DFT results

compound	symmetry	method	result	experiment
CoCrO4H2	R-3m	r2SCAN+U	ρ_calc 4.58 g cm⁻³; energy above the convex hull of competing phases 24 meV/atom	-
PdPt2Au	Pmmn	r2SCAN	ρ_calc 18.35 g cm⁻³; energy above the convex hull of competing phases 26 meV/atom; E_coh per atom 4.75 eV per atom; electronic density of states at the Fermi level N(EF) 1.27 per eV per atom	-
Cs7(CN)Cl6	P1	r2SCAN	ρ_calc 3.85 g cm⁻³; energy above the convex hull of competing phases 22 meV/atom; E_coh per atom 3.54 eV per atom	-
AlVO4	P3121	r2SCAN+rVV10	ρ_calc 2.69 g cm⁻³; energy above the convex hull of competing phases 56 meV/atom; E_coh per atom 6.18 eV per atom	-
Sr3PtTe4	P21/m	r2SCAN	ρ_calc 5.88 g cm⁻³; energy above the convex hull of competing phases 52 meV/atom; E_coh per atom 4.09 eV per atom; electronic density of states at the Fermi level N(EF) 0.11 per eV per atom	-
NdRh2Ge2	I4/mmm	r2SCAN	ρ_calc 9.10 g cm⁻³; energy above the convex hull of competing phases -64 meV/atom; electronic density of states at the Fermi level N(EF) 0.54 per eV per atom	-
AlV2O4	P4122	r2SCAN+U	ρ_calc 4.46 g cm⁻³; energy above the convex hull of competing phases 98 meV/atom	-
GdIn3O6	Pcca	r2SCAN	ρ_calc 7.21 g cm⁻³; energy above the convex hull of competing phases 34 meV/atom; E_coh per atom 5.11 eV per atom	-
Na2Li2NiCo2W2O11	C2	r2SCAN+U	ρ_calc 4.81 g cm⁻³; energy above the convex hull of competing phases 103 meV/atom	-
CuAuCdO	Pmma	r2SCAN	ρ_calc 10.08 g cm⁻³; energy above the convex hull of competing phases 202 meV/atom; E_coh per atom 3.26 eV per atom; electronic density of states at the Fermi level N(EF) 0.17 per eV per atom	-
NiCoSnS4	P3m1	r2SCAN+rVV10	ρ_calc 4.39 g cm⁻³; energy above the convex hull of competing phases 116 meV/atom; E_coh per atom 4.10 eV per atom; electronic density of states at the Fermi level N(EF) 0.34 per eV per atom	-
TiAuP	Pm	r2SCAN+rVV10	ρ_calc 9.41 g cm⁻³; energy above the convex hull of competing phases 53 meV/atom; E_coh per atom 4.93 eV per atom; electronic density of states at the Fermi level N(EF) 0.37 per eV per atom	-
Sr2ZnO2(SeO4)	P21	r2SCAN	ρ_calc 4.53 g cm⁻³; energy above the convex hull of competing phases 34 meV/atom; E_coh per atom 4.47 eV per atom	-
Fe7Al27N34	C222	r2SCAN	ρ_calc 3.68 g cm⁻³; energy above the convex hull of competing phases 40 meV/atom; E_coh per atom 5.59 eV per atom	-
GeIrO4	P21/c	r2SCAN	ρ_calc 9.11 g cm⁻³; energy above the convex hull of competing phases 10 meV/atom; E_coh per atom 5.10 eV per atom; electronic density of states at the Fermi level N(EF) 0.25 per eV per atom	-
FeTe	I-4m2	r2SCAN+rVV10	ρ_calc 5.53 g cm⁻³; E_coh per atom 3.62 eV per atom	FeTe (P4/nmm): density 6.8 g/cm³, cohesive energy 650 kJ/mol, or 3.37 eV per atom (heats of formation)